Simulation summary

## In2GaAs2Sb in Imm2, (010) surface, 19.3 Å film
PBEsol results
E_surf: 0.56 J/m2